DFT results

| Compound | System | Theory | Remark | Result |
|---|---|---|---|---|
| glassy HfSiO4 | reaction Hf-O + H2O → Hf-OH + H-O of one molecule with one Hf-O bond, at one 1.87 Å bond picked for a low product, with the attacked Hf bonded to 6 O, and the leaving O to 2 Hf at an angle of 149° to the bond, before the molecule comes | r2SCAN+rVV10 | a learned potential made the glass | Bader charge of the attacked Hf 2.62 e; Bader charge of the leaving O -1.22 e |
| amorphous HfO2 | reaction Hf-O + H2O → Hf-OH + H-O of one molecule with one Hf-O bond, at one 2.21 Å bond picked as typical, with the attacked Hf bonded to 6 O, and the leaving O to 4 Hf at angles of 92°, 97° and 121° to the bond, with the molecule beside it, before it reacts | r2SCAN+rVV10 | a learned potential made the glass; other bonds change too | Bader charge of the attacked Hf 2.63 e; Bader charge of the leaving O -1.34 e; Bader charge of the molecule's O -1.31 e; Bader charge of the transferred H 0.63 e |
| glassy Hf2Si2O5N2 | reaction Hf-O + H2O → Hf-OH + H-O of one molecule with one Hf-O bond, at one 1.89 Å bond picked as typical, with the attacked Hf bonded to 3 O and 2 N, and the leaving O to 1 Si and 1 Hf at an angle of 157° to the bond, at the transition state | r2SCAN+rVV10 | a learned potential made the glass; the attacked bond doesn't fully break | Bader charge of the attacked Hf 2.56 e; Bader charge of the leaving O -1.44 e; Bader charge of the molecule's O -1.29 e; Bader charge of the transferred H 0.67 e |